Calculations on cobalt antimonate (P-31m) with PET-OMat-S (machine-learned potential) yield a Hill shear modulus of 56.72 GPa, a Young's modulus (Voigt–Reuss–Hill average) of 146.9 GPa, a second-order elastic constant C$_{11}$ of 267.4 GPa, a second-order elastic constant C$_{12}$ of 128.9 GPa, a second-order elastic constant C$_{13}$ of 57.56 GPa and a second-order elastic constant C$_{33}$ of 140.6 GPa. With DFT-PBEsol, we obtain for InLuO$_{3}$ (R3c) a Hill shear modulus of 61.82 GPa, a Young's modulus (Voigt–Reuss–Hill average) of 164.3 GPa, a second-order elastic constant C$_{11}$ of 270.8 GPa, a second-order elastic constant C$_{12}$ of 147.0 GPa, a second-order elastic constant C$_{13}$ of 110.3 GPa and a second-order elastic constant C$_{33}$ of 197.6 GPa.